Computed values

DFT (PBE) gives GaIn$_{2}$Sb$_{3}$ (P3m1) a volume of 34 Å³/atom. DFT (PBEsol) predicts that CdPbTe$_{2}$ (P$\bar{4}$m2) has a mean electron mass of 0.23 m_e.